Simulation summary

According to r²SCAN, VNiRuGa (F-43m, #216) has a reflectance (450 nm) of 56 %, a reflectance (550 nm) of 52 %, a reflectance (633 nm) of 52 % and a reflectance (650 nm) of 52 %.